K3RbAu2P2 (Pm) was studied in r²SCAN, where its highest Γ-point phonon frequency of the simulation cell equals 314.4 cm⁻¹.